DFT results

HSE06-D3(BJ)//r2SCAN+rVV10 gives the reaction O-Hf(OiPr)3* → O-HfH(OiPr)2* + Me2C=O (β-hydride elimination; following O-H* + Hf(OiPr)4 → O-Hf(OiPr)3* + iPrOH; the grafted Hf is bonded to one O and one OH of the surface) on SiO2(101) (α-cristobalite, 4.9 single silanols/nm²) (cell area 1.63 nm²) (remark: not checked against measurements) a reaction energy (to the separated products) of 2.66 eV, a reaction energy (to the adsorbed products, before desorption) of 1.73 eV and a desorption energy of the gaseous product of 0.93 eV. ωB97M-V/C-PCM//B3LYP-D4 gives the oxidation of the Ge–Si bond in Ge(SiH3)3-SiH3 (a cluster model of SiGe) by aqueous H2O2 in the presence of NH3 (extra explicit H2O: 3, etchant: 1 M and preassociated, oxidation: multistep) (remark: this method missed its lab check; ωB97M-V's barriers for Ge and SiGe are far above those from measured etch rates) a Gibbs energy barrier at 25 °C (largest rise from the reactants or any minimum reached first) of 70.2 kJ/mol and a log10 of the Eyring rate per bond in s⁻¹ (25 °C, 1 mol/L of preassociated etchant) of 0.5. B3LYP-D4/C-PCM gives the intermediate in the aqueous oxidation of the Si-Si bond of SiH(SiH3)F-SiH3 (a cluster model of silicon) by peracetic acid with HF (3 further explicit waters, etchant at 1 mol/L, its parts already together, multistep oxidation; at this point: adduct) a Si-Si distance (bond to the leaving group) of 2.358 Å, a Si-O distance (new bond) of 2.009 Å and an angle between the new bond and the bond to the leaving group of 91 degrees. B3LYP-D4/C-PCM with no outer waters gives [Si(C3H2O4)2(OH)2]²⁻ in aqueous solution (octahedral, singlet, ligand bound by 4 carboxyl O; ligand, in any protonation state: malonate) a O-H bond length of the most positive H of 0.966 Å, a zero-point energy of 368.4 kJ/mol and a coordination number of Si of 6.